1. gas-phase dissociation BH2(SMe) → BH2 + SMe: PBE0-D3(BJ)//ωB97X-D3(BJ) (remark: not checked against measurements) dissociation energy at 0 K 4.72 eV
2. additional O atom in a-W4N, single cell, lowest-energy site, W neighbors at 2.08, 2.09, 2.14 and 2.14 Å: r2SCAN (remark: a most stable site has a host atom moved to another place, and a lower one may have been missed; a learned potential made the glass) lowest of the three normal-mode frequencies of oxygen in a rigid host 442 cm⁻¹, median of the three oxygen vibration frequencies in the frozen-host approximation 509 cm⁻¹, ν_max of the three O modes (host fixed) 550 cm⁻¹
3. GaN(10-10), with one F on each top Ga and one H on each top N, band of the N-H stretch of hydrogen-bonded NH bonded to three Ga (6 modes per cell), 1.0 nm² cell: rev-vdW-DF2 (remark: not checked against measurements) per-cell infrared absorption intensity for light polarized normal to the surface 110 km/mol
4. bare W(110) surface, reaction C4H10O3P* + H2O → BuPO3H2 + OH* at a full inhibitor layer of butylphosphonic acid (bound by BuPO3H2 → PC4H10O3* + ½ H2; 5.4 per nm²), in-plane cell area 1.48 nm²: rev-vdW-DF2//r2SCAN+rVV10 (remark: r2SCAN+rVV10 missed its lab check on layers' densities and losses) surface reaction barrier starting from the adsorbed state 1.09 eV, apparent barrier (transition state vs. separated reactants) 0.94 eV, reaction energy including product desorption, relative to the separated reactants, with the surface annealed 1.22 eV
5. wurtzite AlN with Hf on 6.25% of the cation sites and compensating vacancies on 2.08% of the cation sites, (0001) film at +2% biaxial strain, one quasi-random Al44Hf3N48 cell: PBEsol (remark: not checked against measurements) unit-cell dimension a 3.210 Å, c lattice parameter 4.922 Å
6. wet-etch step in which aqueous HF2⁻ breaks the Si-N bond of the SiBN cluster model Si(NH2)3-NHBH2, plus 3 explicit H2O, etchant conc. 1 M, proceeding associatively: ωB97M-V/C-PCM//B3LYP-D4 (remark: this method missed its lab check; the change with temperature is unreliable; probably overstates the barrier, as another protonated group would leave first; a lower path may exist; ωB97M-V's Si-N barriers are far below those from measured etch rates) log10 of the reaction rate per bond in 1/s from the Eyring equation at 80 °C with 1 M etchant -0.5
7. amorphous In-Ga mixed oxide with a molar In-to-Ga ratio of 1:1, In atom (neighbours O at 2.09, 2.11, 2.16, 2.18 and 2.28 Å; H at 2.44 Å; nearest metal Ga at 3.14 Å; 2.11 Å from the defect) at an O vacancy holding two H (charge +1; as H2; the missing O was bonded to 1 In and 2 Ga; nearest metals Ga at 1.8 Å, In at 2.1 Å, Ga at 3.0 Å, Ga at 3.0 Å and Ga at 3.2 Å): LAK on r2SCAN geometries (remark: a learned potential made the glass; it may ionize in a larger cell; this form is never the stable one in HSE06) s contribution to the local spin moment in the PAW sphere 0.037 electrons, on-site p spin magnetisation within the PAW radius 0.033 electrons, on-site d spin population (PAW sphere) 0.009 electrons
8. host Si-O bond close to the interface of an amorphous SiO2 film on amorphous InGaZnO4, 0.4 Å into the amorphous InGaZnO4 from interface 1, total charge 0, reaction: among the atoms of Si-O + a free H atom, a step that breaks In-O, In-O and Zn-O and forms In-O, Zn-O, Zn-O and O-H: HISS (remark: one path at one site in one model; a more direct path may be much lower; not checked against measurements) activation energy of the forward reaction 0.32 eV
9. GaN:Sn (P6₃mc) with [Sn] = 9.2×10²⁰ cm⁻³ (2.08% of Ga sites), neutral dopants arranged periodically, fixed undoped r2SCAN cell, without spin-orbit interaction: TASK on r2SCAN geometries (remark: not checked against measurements) rms electron–impurity matrix element times supercell volume at momentum transfer 0.61 Å⁻¹, 1.21 eV from the band edge 190 eV Å³
10. Si(110) slab with H atoms on the remaining surface sites, band of the Si-H stretch of SiH bonded to Ge and two Si (one mode per cell) at the reacting site before the step Si2H6(g) → Si2H5* + H* (at two bonded surface atoms (bare Ge and bare Ge)), 1.3 nm² per periodic cell: rev-vdW-DF2 harmonic frequency 2049 cm⁻¹
11. gaseous YBr, name: yttrium monobromide: ωB97M-V//ωB97X-D3(BJ) weight of Y-centered 4d orbitals in the relaxed anion's excess-electron orbital 79 %, fraction of the relaxed anion's excess-electron orbital outside the occupied free-atom shells 21 %, rms radius of the added electron's orbital at the anion equilibrium geometry 1.7 Å
12. hexagonal Ti2PbC (space group P63/mmc), Fuchs–Sondheimer p = 0, no grain-boundary scattering, averaged over orientations: r2SCAN with spin–orbit coupling + a Boltzmann size-effect model (remark: not checked against measurements; its bulk resistivity comes from a calculation that missed its lab check) resistivity of a 5 nm wide square wire at 295 K 101 uOhm cm, resistivity of a 10 nm wide square wire at 295 K 72.2 uOhm cm, resistivity of a 20 nm wide square wire at 295 K 57.8 uOhm cm, resistivity of a 50 nm wide square wire at 295 K 49.7 uOhm cm
13. Pca21-phase Hf0.5Zr0.5O2 doped with 6.25% Y and 3.12% Ce (cation-site basis) and containing 1.56% compensating O vacancies (O-site basis), stress-free, Zr15Hf14Y2CeO63 SQS supercell, one configuration: r2SCAN+rVV10 V per cation 34.07 Å3, mean polar displacement of the anions from their fluorite sites 0.264 Å
14. pristine Ir(111), Cl atom (bonded to 3 Ir of the surface) of reacted SiCl4 (split into Cl3Si (on Ir) and Cl (on Ir)), coverage = 0.98/nm2: r2SCAN+rVV10 (remark: other products may be lower) minimum adsorbate–substrate bond length d(Cl–Ir) 2.48 Å, length of the longest bond from chlorine to surface iridium 2.49 Å, height above the topmost non-hydrogen atom of the adsorbate-free surface 1.9 Å
15. (110) surface of CsCl-type IrAl after random deposition of 7.9 F atoms per nm² and annealing, averaged over 2 configurations, surface cell area 101 Å²: r2SCAN + Boltzmann transport (remark: this method missed its lab check on pure metals; a wider cell would probably scatter more) complement of the specularity parameter, 1 - p (0 for specular scattering) 0.501, direction-averaged (ρ − ρ_bulk)·d per surface of a thick film 21.75 μΩ cm nm, (ρ − ρ_bulk)·d per surface of a thick film, current parallel to [001] 17.32 μΩ cm nm, (ρ − ρ_bulk)·d per surface of a thick film, current parallel to [1-10] 26.02 μΩ cm nm
16. clean surface of InGaZnO4 in the amorphous phase, surface Zn atom (bonded to 3 O, and to Xe of the adsorbate; 1.9 Å below the adsorbate-free surface's top heavy atom) beside reacted XeF2 (split into Xe (on Zn) and 2 × F (on Ga)), coverage = 0.86/nm2: r2SCAN+rVV10 (remark: one small patch, and a learned potential made the glass; other products may be lower) shortest Zn–O bond 1.91 Å, maximum bond distance r_max(Zn–O) 1.95 Å, Zn–Xe bond length to the adsorbate 3.02 Å
17. amorphous TiO2 film surface with an areal OH density of 4.1/nm², reaction [C4H9S]* + MoCl5 → Cl* + [C4H9S]MoCl4 at a full inhibitor layer of butanethiol (bound by BuSH + OH* → C4H9S* + H2O; 2.7 per nm²), cell footprint 1.46 nm², gas pressure set to 10 Pa: transition-state theory on rev-vdW-DF2//r2SCAN+rVV10 (remark: not checked against measurements; from a constrained structure, not a true saddle; one patch of a glass that a learned potential made; the adsorbed product is only the whole precursor, with a bridging ligand; the products lie above the transition state; the separated products may be too high; with estimated vibrations) log10 of the site-normalised net rate (s⁻¹) at 250 °C, parallel reactions not considered 4.1, log10 of the site-normalised net rate (s⁻¹) at 400 °C, parallel reactions not considered 4.1, log10 of the site-normalised net rate (s⁻¹) at 550 °C, parallel reactions not considered 4.0
18. hydroxylated α-Al2O3(0001) surface with 15.3 bridging OH groups per nm², band of the bend of OH bonded to two Al (one mode per cell) at the reacting site before the step O-HfCl3* + H2O → O-HfCl2(OH)* + HCl (earlier: HfCl4 binds at O-H and loses Cl as HCl), 1.4 nm² per periodic cell: r2SCAN+rVV10 (remark: not checked against measurements) per-cell infrared absorption intensity for light polarized normal to the surface 16 km/mol
19. beta-Si3N4, Ir-for-Si substitution (IrSi), ground-state configuration in each charge state: DD-r2SCAN (remark: the spin is unsure; the supercell may bias an open shell's anisotropy; not checked against measurements) change in formation energy per unit tensile biaxial strain in the (001) plane for charge state -1 with the Fermi level at the valence band maximum -173 meV/%, dE_f/dε for uniaxial stress ∥ [100] (ε > 0 in tension, q = -1, E_F = E_VBM, min. over orientations) -201 meV/%, upper limit over orientations of the formation energy vs. tensile strain slope, uniaxial stress along [100], charge -1, Fermi energy at the valence band edge 37 meV/%
20. perovskite cell of 8 SrTiO3 units with 6 of its titanium atoms replaced by tin, single SQS realization, relaxed to zero stress then held at constant strain, P21 symmetry, a ≤ b ≤ c in the pseudocubic frame, monodomain state at 0 K: PBEsol (remark: the same calculation in r2SCAN+rVV10 missed its lab check; omits the quantum motion that keeps real SrTiO3 non-polar) isotropic average of the static dielectric tensor 23.9, static dielectric constant ε_0 in the a direction 25.2, static relative permittivity along the b axis 23.6, static permittivity parallel to the c axis 22.9
21. unimolecular decomposition of GeHCl2(g) to GeCl2(g) and H(g): PBE0-D3(BJ)//ωB97X-D3(BJ) (remark: not checked against measurements) dissociation energy at 0 K 1.30 eV
22. a-SiC:H with 42 at.% H (modeled as Si40C44H60), reaction Si-CH3 + HF → Si-F + CH4 of one molecule with one Si-CH3 bond, 3-bond average, typical sites: PBE0-D3(BJ) on r2SCAN+rVV10 geometries (remark: barely checked against measurements; the glass is a bond-switching model; probably about 0.2 eV too low, to judge by coupled cluster on molecules) transition-state energy relative to the gas-phase molecule and pristine glass 1.78 eV, activation energy relative to the molecule's lowest-energy state next to the bond 1.79 eV
23. NH2 on Se's site in free-standing monolayer 2H-MoSe2: rev-vdW-DF2 (remark: not checked against measurements) formation energy when neutral (from N2 gas, H2 gas and solid Se) 1.26 eV
24. interstitial Bi in amorphous SiO2, defect charge +3, E_F at mid-gap, mean over cells (lowest-energy site in each): r2SCAN (remark: not checked against measurements; a learned potential made the glass) E_sol vs. bulk Bi 6.88 eV, formation energy with μ_Bi set to the energy of an isolated Bi atom 4.60 eV